First-principles data

clean Mo(110) vs. amorphous SiO₂ with 4.1 OH/nm², initial uptake of MoOCl4 after the inhibitor 3-hexyne (100 Pa; a layer with a one-molecule gap in each cell wherever it stays), precursor at 10 Pa by transition-state theory on optB88-vdW//r2SCAN+rVV10 (no better than guessing on published processes) (remark: r2SCAN+rVV10 missed its lab check on sticking probabilities; first steps on ideal surfaces, not a film's selectivity; one patch of a glass that a learned potential made; the slab has a lower form; this approach missed its lab check on selectivity; uptake on Mo(110) may be too high) → orders of magnitude by which uptake on Mo(110) is faster than on SiO₂ at 250 °C 1.1, orders of magnitude by which uptake on Mo(110) is faster than on SiO₂ at 400 °C 1.9, orders of magnitude by which uptake on Mo(110) is faster than on SiO₂ at 550 °C 2.4